Computed values

ScGe₂ [Cmcm], (001) in-plane biaxial strain of -0.8% | r2SCAN | maximum distance from Sc to its first-shell neighbors 3.050 Å | (001) out-of-plane strain 0.450 %
Sc3Ni [Cmcm], -4.5% biaxial strain in the (001) plane | r2SCAN | maximum distance from Sc to its first-shell neighbors 2.577 Å | (001) out-of-plane strain 4.427 %
Sc₂Te₃ [Fddd] | HSE06 | maximum distance from Sc to its first-shell neighbors 2.954 Å
Sc4N2Te3 [Pnma], +3% uniaxial strain along [100] | HSE06 | maximum distance from Sc to its first-shell neighbors 2.106 Å | average lateral strain -0.773 %
ScGa₃Al₃N₇ [Cm], -1.5% [010] uniaxial strain | r2SCAN | maximum distance from Sc to its first-shell neighbors 2.103 Å | average lateral strain 0.367 %
Y₅ScNi₂Zn₄ [C2/m], (001) in-plane biaxial strain of +1% | r2SCAN | maximum distance from Sc to its first-shell neighbors 3.501 Å | (001) out-of-plane strain -0.698 %
Sc6IrCo5 [Cmmm] | PBEsol | maximum distance from Sc to its first-shell neighbors 3.155 Å
Sc₂Bi₂Sb₂Te₉ [Cm], under 4 GPa | r²SCAN+D3(BJ) | maximum distance from Sc to its first-shell neighbors 2.964 Å | volume strain εV -9.316 %
thortveitite-type Sc₂Ge₂O₇ [C2/m], under 9 GPa | HSE06 | maximum distance from Sc to its first-shell neighbors 2.142 Å | volume strain εV -5.312 %
Sc4AsS4 [C2/m], +4.5% uniaxial strain along [100] | r2SCAN | maximum distance from Sc to its first-shell neighbors 2.704 Å | average lateral strain -0.918 %
Sc₆CoNi [Pmmm], +2.4% [010] uniaxial strain | PBEsol | maximum distance from Sc to its first-shell neighbors 3.292 Å | average lateral strain -0.872 %
BaScCuSe₃ [Cmcm] | r2SCAN | maximum distance from Sc to its first-shell neighbors 2.769 Å
Sn₂BiScSe₂S₃ [Cm], (001) in-plane biaxial strain of +2.4% | HSE06 | maximum distance from Sc to its first-shell neighbors 2.942 Å
Sc₄TeS₂ [Cmcm], (010) in-plane biaxial strain of +1% | r2SCAN | maximum distance from Sc to its first-shell neighbors 2.606 Å | (010) out-of-plane strain -1.198 %